Simulation summary

When rhombohedral MgSiO3 in R32 is calculated with MS0, the heat of formation is -2.79 eV/atom. In experiments on MgSiO3 (α1), the formation enthalpy is -1548.9 kJ/mol (298 K).
We ran HSE06 hybrid DFT on hexagonal TiCu2Ga in P63/mmc and found that its heat of formation is -0.20 eV/atom.
When PdHgS2 in P3m1 is calculated with HSE06 hybrid DFT (remark: doubtful: it relaxed to a cell whose proportions differ from the given one's by over 8%), the heat of formation is -0.14 eV/atom.
When orthorhombic Na3Ba2CaP2Bi in Amm2 is calculated with r2SCAN meta-GGA, the heat of formation is -0.93 eV/atom.
When tetragonal Mg2NbRh4In in P4/mmm is calculated with r2SCAN meta-GGA, the heat of formation is -0.63 eV/atom.
When tetragonal MoGeSi in P4/mmm is calculated with LAK, the heat of formation is -0.18 eV/atom.
When trigonal NaLiZrF6 in P312 is calculated with PET-MAD-S 1.6 (machine-learned potential), the heat of formation is -3.67 eV/atom.
When Ti6GeSi in P-6m2 is calculated with GGA-PBEsol, the heat of formation is -0.50 eV/atom.
When Sc3Ag2 in P-3m1 is calculated with mBEEF, the heat of formation is -0.16 eV/atom.
When tetragonal CaMgZn2Al in I-4m2 is calculated with DFT-LDA (remark: doubtful: it includes the strain energy of another functional's geometry), the heat of formation is -0.22 eV/atom.
We ran GGA-PBEsol on tetragonal ScRhCu2 in I4/mmm and found that its heat of formation is -0.45 eV/atom.
We ran BLYP on IrSnSe in P21/c (remark: doubtful: it includes the strain energy of another functional's geometry) and found that its heat of formation is -0.18 eV/atom.